{"compound": "VCoB", "space_group": "P-62m", "method": "DFT (r2SCAN)", "atomic volume [A^3/atom]": 9}